Computed values

## KGaHF3 (P4bm, no. 100)
r²SCAN+rVV10 results
volume: 14.0 Å³ per atom

## ZnInPS (Pmn21, no. 31)
HSE06 results
volume: 22.9 Å³ per atom

## Mn2FeNiCu (Cmmm, no. 65)
r2SCAN results
volume: 12.5 Å³ per atom

## Ba2AuN (P-3m1, no. 164)
r²SCAN+rVV10 results
volume: 27.3 Å³ per atom